Simulation summary

stepped Si(001)-2x1:Cl surface, SB steps, rebonded edge structure, reaction GeH2(g) + Cl* → GeH2Cl* (insertion in a surface bond) at a surface Si atom that is rebonded to a step, 4.73 nm² surface cell by transition-state theory on HSE06-D3(BJ)//r²SCAN+rVV10 (remark: not checked against measurements) => log k (base 10, s⁻¹) referenced to the adsorbed state, T = 800 °C 7.4, log k (base 10, s⁻¹) referenced to the adsorbed state, T = 1000 °C 8.4
a-HfO$_{2}$ surface, OH coverage 6.7 nm⁻², reaction O-H* + AlMe2(OiPr) → O-AlMe(OiPr)* + CH4 (first ligand exchange), 1.19 nm² surface cell by transition-state theory on HSE06-D3(BJ)//r²SCAN+rVV10 (remark: r2SCAN+rVV10 missed its lab check on barriers; one patch of a glass that a learned potential made) => log k (base 10, s⁻¹) referenced to the adsorbed state, T = 100 °C 0.5, log k (base 10, s⁻¹) referenced to the adsorbed state, T = 200 °C 2.9, log k (base 10, s⁻¹) referenced to the adsorbed state, T = 300 °C 4.4, log k (base 10, s⁻¹) referenced to the adsorbed state, T = 400 °C 5.5
clean (0001) facet of α-Al$_{2}$O$_{3}$, ligand transfer O* + SiF4 → O-SiF3* + F*, which hands F to a top Al atom (originally bonded to 3 O), 1.37 nm² surface cell by transition-state theory on RPBE//r²SCAN+rVV10 (remark: not checked against measurements; the saddle may be that of another motion) => common logarithm of the elementary-step rate constant in s⁻¹ at 150 °C, referenced to the adsorbed state 8.8, common logarithm of the elementary-step rate constant in s⁻¹ at 250 °C, referenced to the adsorbed state 9.6, common logarithm of the elementary-step rate constant in s⁻¹ at 350 °C, referenced to the adsorbed state 10.1
α-cristobalite SiO2(101) with 4.9 single silanols per nm², reaction O-SiMe2(NMe2)* + N2O → O-SiMe(NMe2)(OMe)* + N2 (oxidant's insertion; following O-H* + SiMe2(NMe2)2 → O-SiMe2(NMe2)* + HNMe2; the grafted Si is bonded to one O of the surface), 1.63 nm² cell by transition-state theory on HSE06-D3(BJ)//r²SCAN+rVV10 (remark: not checked against measurements) => log k (base 10, s⁻¹) referenced to the adsorbed state, T = 300 °C -13.2, log k (base 10, s⁻¹) referenced to the adsorbed state, T = 400 °C -9.4
otherwise clean Si(001)-2×1, with its top layer of Ge, reaction GeH2* → Ge* + H2(g) (elimination from an adsorbed fragment; the group's H leaves with one of its own H atoms) bridging the two atoms of one dimer (Ge and Ge), 2.36 nm² cell by transition-state theory on r²SCAN+rVV10 (remark: not checked against measurements; the surface rearranged as it relaxed) => log10[k(400 °C)/s⁻¹] 5.3, log10[k(600 °C)/s⁻¹] 7.1, log10[k(800 °C)/s⁻¹] 8.2, log10[k(1000 °C)/s⁻¹] 8.9
β-Si$_{3}$N$_{4}$(0001) with NH$_{2}$ and NH coverages of 6.0 and 6.0 nm⁻², etch step (*N)2SnF2 + HCl(g) → (*N)SnClF2 + *NH (HCl breaking the Sn-N back bond; once the site has reacted with 1 HF; Sn in place of the reacting Si atom; the site also has a dative bond to *NH2), 1.50 nm² surface cell by transition-state theory on rev-vdW-DF2//r²SCAN+rVV10 (remark: r2SCAN+rVV10 missed its lab check on barriers; a higher saddle may lie on the way; a lower adsorbed state, with the proton already passed, may exist; a proton is already shared or passed in the adsorbed state) => decadic logarithm of the barrier-crossing rate constant in s⁻¹ from the adsorbed state at 25 °C -34.4, decadic logarithm of the barrier-crossing rate constant in s⁻¹ from the adsorbed state at 250 °C -14.3, decadic logarithm of the barrier-crossing rate constant in s⁻¹ from the adsorbed state at 600 °C -3.5
(0001)-oriented GaN with a surface that is 2×2 reconstructed with N adatoms and otherwise covered by adsorbed hydrogen, reaction SiH3* + H* → SiH4(g) (recombinative desorption) at an adatom and the nearest rest atom (N-SiH3 and Ga-H), 1.05 nm² surface cell by transition-state theory on rev-vdW-DF2//r²SCAN+rVV10 (remark: r2SCAN+rVV10 missed its lab check on barriers; the products lie above the transition state) => log10[k(700 °C)/s⁻¹] -1.8, log10[k(900 °C)/s⁻¹] 0.7, log10[k(1100 °C)/s⁻¹] 2.5
H-precovered 4H-SiC(0001) surface with bilayer steps, bare only where the reaction needs open sites, reaction SiH2Cl* + H* → SiH2* + HCl(g) (elimination from an adsorbed fragment; the group's Cl leaves with the other site's H, and its Si atom bonds to that site) at an atom of a step's edge and a top atom bonded to it (C-SiH2Cl and Si-H), 2.62 nm² surface cell by transition-state theory on ωB97M-V//r²SCAN+rVV10 (remark: not checked against measurements) => decadic logarithm of the kinetic constant in 1/s from the starting configuration of the reaction path at 1100 °C 2.7, decadic logarithm of the kinetic constant in 1/s from the starting configuration of the reaction path at 1350 °C 4.5, decadic logarithm of the kinetic constant in 1/s from the starting configuration of the reaction path at 1600 °C 5.8